Si(100)-(2×1):Cl with one Cl per dimer atom, etch step (*Si)2(*SiCl)SiCl + HCl(g) → (*Si)2SiCl2 + *SiHCl (HCl breaking the Si-Si dimer bond; doped with P; P in place of a subsurface Si, two bonds from the site), 1.18 nm² supercell by r²SCAN+rVV10 (remark: a state is metallic, and so sensitive to the k-mesh; for very heavy doping, and the dopant's effect is uncertain by about 0.1 eV) -> change Δp in the outward component of the cell's electric dipole moment from the starting surface to the final state with products adsorbed 0.00 e Å
amorphous SiO2 terminated with free OH groups at 1.4 per nm², etch step (*O)2SiF2 + HF(g) → (*O)SiF3 + *OH (HF breaking the Si-O back bond; once the site has reacted with 1 HF), fourfold-coordinated Si, initially 1.58/1.58 Å from its F neighbors and 1.59/1.60 Å from its O neighbors, 1.60 Å bond dissociates, 1.45 nm² simulation cell by r²SCAN+rVV10 (remark: one patch of a glass that a learned potential made; one site of one small amorphous model; the surface is metastable, as it has a lower form) -> change Δp in the outward component of the cell's electric dipole moment from the starting surface to the final state with products adsorbed 0.10 e Å